Computed values

Compound	Space group	System	Functional	Remark	Result
low-density amorphous InGaZnO<sub>4</sub> (5.53 g/cm³)	-	Zn atom (bonded to 4 O at 1.89 to 2.27 Å), defect-free, quenched sample 6	r2SCAN with semicore states	such values missed their lab check; a learned potential made the glass	⁶⁷Zn C_Q 47.0 MHz
cubic Pt (platinum)	Fm-3m, No. 225	free-standing (111) nanofilm (thickness 4.07 nm), 18 atomic layers, 300 K, current along [1-21]	r2SCAN on rescaled PBEsol geometries	not checked against measurements	ballistic Landauer conductance per unit width at μ − E<sub>F</sub> = -0.2 eV 94.3 G₀/nm; ballistic Landauer conductance per unit width at μ − E<sub>F</sub> = -0.1 eV 96.4 G₀/nm; ballistic Landauer conductance per unit width at μ − E<sub>F</sub> = +0.1 eV 77.0 G₀/nm; ballistic Landauer conductance per unit width at μ − E<sub>F</sub> = +0.2 eV 65.1 G₀/nm
bare Si(111), with adatoms and rest atoms (2×2)	-	Cl atom (bonded to Si of the surface) of reacted HfCl4 (split into Cl3Hf (on Si) and Cl (on Si)), coverage 0.65 per nm²	PBEsol ΔSCF on r2SCAN+rVV10 geometries	its lab check passed, but had no case like this; the real surface's full reconstruction is left out; other products may be lower	Cl 2p3/2 XPS binding energy referred to the vacuum level of the surface before adsorption and calibrated to a single measured peak 203.88 eV
reaction Ru(MeCp)* + O* → Ru* + cyclo[C(CH3)(O)CHCHCHCH]* on Ru(0001)	-	-	rev-vdW-DF2	this method puts whole depositions too far uphill	energy change of the surface reaction, each species adsorbed on its own 1.44 eV
an O vacancy in amorphous In-Ga-Zn oxide (In:Ga:Zn = 4:1:1)	-	174-atom sample no. 2	r2SCAN + transition-state theory	a learned potential made the glass; not checked against measurements; the highest saddle's energy is only estimated; corrected for the glass's own relaxation	log10 defect diffusivity (cm²/s), 100 °C, E<sub>F</sub> at conduction band minimum, trapping at q = 0 -21.9; log10 defect diffusivity (cm²/s), 200 °C, E<sub>F</sub> at conduction band minimum, trapping at q = 0 -17.6; log10 defect diffusivity (cm²/s), 300 °C, E<sub>F</sub> at conduction band minimum, trapping at q = 0 -14.8; log10 defect diffusivity (cm²/s), 400 °C, E<sub>F</sub> at conduction band minimum, trapping at q = 0 -12.9
amorphous-phase In<sub>2</sub>O<sub>3</sub>	-	In atom (with a share of the trapped electrons; neighbours O at 2.13, 2.16 and 2.19 Å; nearest metal In at 3.18 Å; 2.95 Å from the defect) at interstitial H (charge -1; as a hydroxyl; nearest metals In at 2.9 Å, In at 2.9 Å, In at 2.9 Å, In at 3.0 Å and In at 3.0 Å)	LAK ΔSCF on r2SCAN geometries	not checked against measurements; a learned potential made the glass; it may ionize in a larger cell; metals trap two of the electrons, and in HSE06 such forms are almost never as stable as charge +1; includes a lasting rearrangement of the glass; without the cell's charged background, about 0.2 eV higher per unit of positive charge	In 3d XPS binding energy shift vs. the mean over In atoms in the defect-free film -0.60 eV
2×1-reconstructed Si(001), otherwise H-terminated	-	reaction F* + H* → HF(g) (recombinative desorption) at the two atoms of one dimer (Ge-F and Ge-H), 2.36 nm² cell	HSE06-D3(BJ)//r2SCAN+rVV10	not checked against measurements	energy of reaction to the separated products 1.72 eV; surface reaction energy excluding product desorption 1.44 eV; energy cost of desorbing the gaseous product from the surface 0.28 eV
dissociation step Zn(C5H7O2)* → Zn* + C5H7O2* (C5H7O2 = acetylacetonate) on Cu(111)	-	acac: acetylacetonate	rev-vdW-DF2	this method puts whole depositions too far uphill	energy change of the surface reaction, each species adsorbed on its own 0.80 eV
amorphous multicomponent oxide with In, Ga and Zn cations in a mole ratio of 2:1:1	-	O atom (bonded to 2 In and 1 Ga; 3.55 Å from the defect) at an O vacancy holding one H (charge +1; as H on metal; the missing O was bonded to 4 In; nearest metals In at 2.0 Å, In at 2.3 Å, In at 2.5 Å, In at 2.7 Å and In at 3.6 Å)	HSE06 on r2SCAN geometries	such values missed their lab check; a learned potential made the glass	¹⁷O QCC (C_Q) 4.95 MHz
bare monoclinic ZrO2(-111)	-	C atom (bonded to 3 H and N; one of 4 alike) of intact adsorbed Hf(NEtMe)4, coverage 0.75 per nm²	PBEsol ΔSCF on r2SCAN+rVV10 geometries	not checked against measurements	ΔBE(C 1s) relative to C bonded to 3 H and 1 N in Hf(NEtMe)4(g) -0.79 eV
CHCN* → CH* + CN* on Si-terminated CoSi<sub>2</sub>(111)	-	-	harmonic transition-state theory on rev-vdW-DF2	this method missed its lab check on barriers	log10 of the rate constant of the forward reaction in s⁻¹ at 200 °C -1.1; log10 of the rate constant of the forward reaction in s⁻¹ at 300 °C 1.4; log10 of the rate constant of the forward reaction in s⁻¹ at 400 °C 3.1; log10 of the reverse reaction rate per site in s⁻¹ at unit coverages and 300 °C 8.6
the hcp Ru(0001) / about 10 Å of melt-quenched W2C / hcp Ru(0001) junction	-	the lowest in energy of 3 small samples, listed from the bottom up, close-packed rows parallel	LAK + Landauer transport	the same calculation in r2SCAN missed its lab check on sharp joins of pure metals; a learned potential made the glass; the film has reacted with the leads	Sharvin-corrected specific resistance 2.37 fΩ m²; mean probability of electron backscattering at the interface 80.1 %; area-normalized Landauer conductance 0.3380 ×10¹⁵ S/m²